ωB97X-D3(BJ) run on gaseous EtC≡CEt⁺, doublet, cation of: 3-hexyne finished: Hirshfeld spin population on each C atom that bears no H = 0.37